Calculated properties

## Hf-Pd-Al compound HfPd3Al2 (space group P-3m1), (10-10) slab, 3.8 Å film
HSE06 results
theoretical band gap Eg: 0.0 eV

## zirconium tungsten germanide (Zr2WGe2) (space group P4/mbm), (100) slab, 10.2 Å film
r2SCAN results
theoretical band gap Eg: 0.0 eV

## Au-Sn compound Au3Sn4 (space group C2/m), (100) slab, 11.3 Å film
WC results
theoretical band gap Eg: 0.0 eV

## potassium barium antimonide (KBaSb) (space group P63/mmc), (11-20) slab, 8.9 Å film
HSE06 results
theoretical band gap Eg: 0.6 eV